Computed values

| compound | space group | theory | result | experiment |
|---|---|---|---|---|
| rhombohedral AgSbS2 | R3m | DFT-PBE | C13 42.26 GPa; C33 120.0 GPa; C44 7.55 GPa; Poisson's ratio (Voigt–Reuss–Hill average) 0.378; longitudinal wave speed c_L in a polycrystal 3.826 km/s; transverse sound velocity v_t of the polycrystalline aggregate 1.695 km/s | - |
| trigonal ordered Cd0.5Zn0.5S | P3m1 | DFT-PBEsol | C13 47.01 GPa; C33 127.2 GPa; C44 19.91 GPa; Poisson's ratio (Voigt–Reuss–Hill average) 0.345; longitudinal wave speed c_L in a polycrystal 4.635 km/s; transverse sound velocity v_t of the polycrystalline aggregate 2.255 km/s | - |
| wurtzite GaP | P63mc | LAK | C13 33.66 GPa; C33 240.8 GPa; C44 56.43 GPa; Poisson's ratio (Voigt–Reuss–Hill average) 0.214; empirically predicted hardness H_V 10.35 GPa; longitudinal wave speed c_L in a polycrystal 6.878 km/s | GaP (F-43m): Poisson's ratio 0.31 (single crystal), Knoop hardness 950 kgf/mm² (25 g load, orientation-dependent), longitudinal speed of sound 6.32 km/s (298 K) |
| trigonal AlIn2P3 | P3m1 | DFT-PBEsol | C13 40.77 GPa; C33 138.0 GPa; C44 31.40 GPa; Poisson's ratio (Voigt–Reuss–Hill average) 0.288; empirically predicted hardness H_V 5.411 GPa; longitudinal wave speed c_L in a polycrystal 5.423 km/s | - |
| Ga5P3As2 | R3m | DFT-PBE | C13 31.08 GPa; C33 149.9 GPa; C44 41.38 GPa; Poisson's ratio (Voigt–Reuss–Hill average) 0.228; empirically predicted hardness H_V 7.033 GPa; longitudinal wave speed c_L in a polycrystal 5.438 km/s | - |
| trigonal ordered GaTe0.25Se0.5S0.25 | P3m1 | PBE+D3(BJ) | C13 11.87 GPa; C33 35.66 GPa; C44 11.49 GPa | - |
| Mg5S2SeTe2 | I-4m2 | DFT-PBE | C13 37.79 GPa; C33 49.62 GPa; C44 21.02 GPa; Poisson's ratio (Voigt–Reuss–Hill average) 0.343; longitudinal wave speed c_L in a polycrystal 4.548 km/s; transverse sound velocity v_t of the polycrystalline aggregate 2.221 km/s | - |
| tetragonal MoTiC2 | P4/mmm | DFT-r2SCAN | C13 127.2 GPa; C33 696.2 GPa; C44 195.4 GPa; Poisson's ratio (Voigt–Reuss–Hill average) 0.213; longitudinal wave speed c_L in a polycrystal 9.406 km/s; transverse sound velocity v_t of the polycrystalline aggregate 5.681 km/s | - |